DFT results

YRh2Sn4 (Pnma) by DFT-r2SCAN → plasma energy 2.93 eV, r.m.s. Fermi speed 4.99 ×10⁵ m/s, resistivity–mean free path product (ρλ) 31.2 ×10⁻¹⁶ Ω m², minimum unscreened plasma frequency 1.24 eV, maximum plasma energy ħω_p 4.22 eV, ρλ product along the best axis 16.2 ×10⁻¹⁶ Ω m²
Mg₁₁Ca₃ (Immm, no. 71) by DFT-r2SCAN → plasma energy 4.31 eV, r.m.s. Fermi speed 5.84 ×10⁵ m/s, resistivity–mean free path product (ρλ) 16.5 ×10⁻¹⁶ Ω m², minimum unscreened plasma frequency 4.05 eV, maximum plasma energy ħω_p 4.73 eV, ρλ product along the best axis 14.3 ×10⁻¹⁶ Ω m²
WV₃Nb₂ (R3̄m, no. 166) by DFT-r2SCAN → plasma energy 3.08 eV, r.m.s. Fermi speed 3.74 ×10⁵ m/s, resistivity–mean free path product (ρλ) 22.9 ×10⁻¹⁶ Ω m², minimum unscreened plasma frequency 2.77 eV, maximum plasma energy ħω_p 3.63 eV, ρλ product along the best axis 19.9 ×10⁻¹⁶ Ω m²
PbTl₂Fr₂ (C2/c, no. 15) by DFT-r2SCAN → plasma energy 2.11 eV, r.m.s. Fermi speed 5.89 ×10⁵ m/s, resistivity–mean free path product (ρλ) 71.0 ×10⁻¹⁶ Ω m², minimum unscreened plasma frequency 0.89 eV, maximum plasma energy ħω_p 3.42 eV, ρλ product along the best axis 29.7 ×10⁻¹⁶ Ω m²